cubic CsBaBi (F4̄3m), (211) surface plane | r2SCAN+rVV10 (remark: perhaps lowered by a distortion) | surface energy: 0.4 J/m²
monoclinic La₃B₂ (C2/m) | r2SCAN | calculated density: 5.89 g cm⁻³ | cohesive energy per atom: 5.12 eV/atom | DOS at EF: 0.46 per eV per atom